[PBE0-D3(BJ) on r2SCAN+rVV10 geometries] Si28B6P4O75 glass (a borophosphosilicate with Si, B and P in the atomic proportions 14:3:2), reaction Si-O + H2S → Si-SH + H-O of one molecule with one Si-O bond, scission of a representative 1.62 Å bond, with 4 O around the attacked silicon and 2 Si subtending 143° at the leaving oxygen (remark: the glass is a bond-switching model): theoretical zone-centre energy gap of the cell prior to the molecule's arrival = 7.73 eV, theoretical cell bandgap at the Γ point with the molecule adjacent, prior to reaction = 6.17 eV, theoretical zone-centre energy gap of the cell at the reaction's saddle point = 6.40 eV, theoretical supercell band gap at Γ in the product state = 6.69 eV
[PBE0-D3(BJ) on r2SCAN+rVV10 geometries] vitreous Hf2Si2O5N2, reaction Si-O + HBr → Si-Br + H-O of one molecule with one Si-O bond, one scissile bond of 1.64 Å selected for a low-lying transition state, with 4 O around the target Si and 2 Si around the leaving O, whose other bond is at 135° to it (remark: a learned potential made the glass; the molecule splits at another bond first): theoretical supercell band gap at Γ in the product state = 4.97 eV
[PBE0-D3(BJ) on r2SCAN+rVV10 geometries] vitreous GeS2, reaction Ge-S + HBr → Ge-Br + H-S of one molecule with one Ge-S bond, one scissile bond of 2.21 Å selected for a low-lying transition state, with 4 S around the target Ge and 2 Ge around the leaving S, whose other bond is at 99° to it (remark: a learned potential made the glass; the attacked bond doesn't fully break): theoretical zone-centre energy gap of the cell at the reaction's saddle point = 3.26 eV, theoretical supercell band gap at Γ in the product state = 3.06 eV
[PBE0-D3(BJ) on r2SCAN+rVV10 geometries] vitreous HfAl2O5, reaction Al-O + H2 → Al-H + H-O of one molecule with one Al-O bond, at a representative 1.79 Å Al–O bond, attacked Al coordinated by 4 O, leaving O by 2 Al and 2 Hf at 107°, 109° and 110° to the bond (remark: a learned potential made the glass): theoretical zone-centre energy gap of the cell prior to the molecule's arrival = 6.43 eV, theoretical cell bandgap at the Γ point with the molecule adjacent, prior to reaction = 6.39 eV
[PBE0-D3(BJ) on r2SCAN+rVV10 geometries] vitreous TeO2, reaction Te-O + HF → Te-F + H-O of one molecule with one Te-O bond, scission of a representative 1.99 Å bond, with 4 O around the attacked tellurium and 2 Te subtending 126° at the leaving oxygen (remark: a learned potential made the glass; the molecule splits at another bond first; the attacked bond doesn't fully break): theoretical supercell band gap at Γ in the product state = 4.18 eV
[PBE0-D3(BJ) on r2SCAN+rVV10 geometries] amorphous Al3O3N, reaction Al-N + NH3 → Al-NH2 + H-N of one molecule with one Al-N bond, at one 1.92 Å bond picked as typical, with the attacked Al bonded to 2 O and 2 N, and the leaving N to 4 Al at angles of 100°, 101° and 113° to the bond (remark: a learned potential made the glass): theoretical zone-centre energy gap of the cell prior to the molecule's arrival = 5.47 eV, theoretical cell bandgap at the Γ point with the molecule adjacent, prior to reaction = 5.67 eV, theoretical zone-centre energy gap of the cell at the reaction's saddle point = 5.63 eV, theoretical supercell band gap at Γ in the product state = 5.48 eV
[PBE0-D3(BJ) on r2SCAN+rVV10 geometries] vitreous La2Hf2O7, reaction Hf-O + NH3 → Hf-NH2 + H-O of one molecule with one Hf-O bond, at one 1.99 Å bond picked for a low product, with the attacked Hf bonded to 5 O, and the leaving O to 2 Hf and 2 La at angles of 95°, 124° and 127° to the bond (remark: a learned potential made the glass; the attacked bond doesn't fully break; a higher saddle may lie on the way): theoretical zone-centre energy gap of the cell at the reaction's saddle point = 6.00 eV